Simulation summary

| crystal | system | theory | remark | result |
|---|---|---|---|---|
| surface reaction CH₃C(C)CCH₃(ads) + O(ads) → CH₃C(C)CCH₂(ads) + OH(ads) on Ru(0001) | - | rev-vdW-DF2 | not checked against measurements | reaction energy (each species adsorbed separately) 0.40 eV |
| reaction Al(N(CH3)2)3* + ScCp2Cl* → Al(N(CH3)2)3Cl* + ScCp2* on Al/Sc-terminated Al3Sc(111) | - | RPBE//rev-vdW-DF2 | this method puts whole depositions too far uphill | reaction energy (each species adsorbed separately) 0.75 eV |
| β-phase Si₃N₄(0001) with mixed surface termination, 6.0 NH₂ plus 6.0 NH per nm² | etch step (*N)2(*NH)Si(NH2) + HI(g) → (*N)2(*NH)SiI + NH3(g) (HI replacing NH2), 1.50 nm² cell | RPBE//r2SCAN+rVV10 | not checked against measurements | reaction energy (from the separated reactants to the separated products) -0.26 eV; reaction energy (from the separated reactants to the adsorbed products, before desorption) -0.28 eV; desorption energy of the gaseous product 0.02 eV |
| CCC(C)O* fragmentation step giving CCO* + C2* on an Mo(110) slab | - | r2SCAN+rVV10//rev-vdW-DF2 | not checked against measurements | reaction energy (each species adsorbed separately) -0.86 eV |
| decomposition of CH₂NH* into CH₂N* and H* over the Mo/Si-terminated (110) facet of MoSi₂ in its tetragonal phase | - | optB88-vdW//rev-vdW-DF2 | not checked against measurements | reaction energy (each species adsorbed separately) -0.07 eV |
| reaction Al(CH3)(Cp)* → Al(Cp)* + CH3* on Al/Co-terminated CoAl(110) | - | RPBE//rev-vdW-DF2 | this method puts whole depositions too far uphill | reaction energy (each species adsorbed separately) -0.19 eV |
| amorphous SiO₂ with 4.1×10¹⁴ OH/cm² | reaction Ru(tmm)(CO)3 → Ru(tmm)(CO)2* + CO (Ru(tmm)(CO)3 = tricarbonyl(trimethylenemethane)ruthenium) at a full inhibitor layer of CF3COOH (bound by CF3COOH + OH* → C2O2F3* + H2O; 3.4 per nm²), 1.45 nm² cell | r2SCAN+rVV10 | not checked against measurements; one patch of a glass that a learned potential made; the separated products may be too high; the slab has a lower form | reaction energy (from the separated reactants to the separated products) 1.63 eV |
| IrO(hfac)* → IrO* + hfac* on the Ir(111) surface | hfac: hexafluoroacetylacetonate | optB88-vdW//rev-vdW-DF2 | this method puts whole depositions too far uphill | reaction energy (each species adsorbed separately) -0.52 eV |
| amorphous Al2O3 with 7.2 OH per nm² | reaction HfCp2Cl2 → Hf(C5H5)2Cl* + Cl* (HfCp2Cl2 = dichlorobis(cyclopentadienyl)hafnium), 1.11 nm² cell | r2SCAN+rVV10 | not checked against measurements; one patch of a glass that a learned potential made; the product isn't quite the equation's; the slab has a lower form | reaction energy (from the separated reactants to the adsorbed products) -1.47 eV |
| reaction AlCpCl* → Al(Cp)* + Cl* on Al/Ni-terminated NiAl(110) | - | RPBE//rev-vdW-DF2 | this method puts whole depositions too far uphill | reaction energy (each species adsorbed separately) -0.01 eV |
| the reaction CH2C* → CHC* + H* on Al-terminated θ-CuAl2(001) | - | r2SCAN+rVV10//rev-vdW-DF2 | not checked against measurements; the surface itself rearranges | reaction energy (each species adsorbed separately) 1.06 eV |
| Ta(NH₃)Cl* dissociation to Ta(NH₃)* + Cl* over ε-TaN(101̄1) with N termination | - | rev-vdW-DF2 | this method puts whole depositions too far uphill | reaction energy (each species adsorbed separately) 0.11 eV |